DFT results

When Y₈O₃N₃ [C222] is calculated with r2SCAN, the ΔEf is -2.16 eV atom⁻¹.
When Bi₂AsS₂ [C2/m] is calculated with HSE06, the ΔEf is -0.23 eV atom⁻¹.